Simulation summary

GGA-PBEsol run on CuIrAl10 in Pmmm, 1 + 1 superlattice finished: atomic volume = 15.3 Å³ per atom
GGA-PBEsol run on CoIrMo₂ in P4/mmm finished: atomic volume = 13.6 Å³ per atom
PET-OMat-S (machine-learned potential) run on Cs2Cd2PSb in P4mm finished: atomic volume = 34.7 Å³ per atom
rev-vdW-DF2 run on MoTiSe₂Te₂ in P3m1 finished: atomic volume = 23.6 Å³ per atom
r²SCAN run on Pt₂NiCoRu₂V₂ in Pmmm, superlattice with a 2 + 2 repeat finished: atomic volume = 12.9 Å³ per atom
HSE run on In₂AgCuAu₈ in Pmmm, superlattice with a 1 + 1 repeat finished: atomic volume = 17.8 Å³ per atom
PET-OMat-S (machine-learned potential) run on Mn2FeGe3 in Cmmm finished: atomic volume = 14.9 Å³ per atom
MS-B86bl run on Nb₆GeSb in P4̄m2, superlattice with a 2 + 2 repeat finished: atomic volume = 17.6 Å³ per atom